Compound; Case; Functional; Remark; Strain derivative of the migration barrier for biaxial strain in the (001) plane (tensile positive) [meV/%]; Lowest (signed) strain coefficient of the migration energy among orientations, under uniaxial tension along [100] [meV/%]; Maximum strain derivative of the migration barrier over orientations, uniaxial stress along [100] (tensile strain positive) [meV/%]
hexagonal La2O3; Ta hopping between interstitial positions, path: the lowest for long-range travel within one plane, charge +2; HSE; "a rival form or path lies close; the supercell may bias an open shell's anisotropy; not checked against measurements"; -76; -41; 15
zircon (ZrSiO4); Ta hopping between interstitial positions, path: the lowest for long-range travel along one line, charge +2; HSE; "the supercell may bias an open shell's anisotropy; not checked against measurements"; -125; -63; -56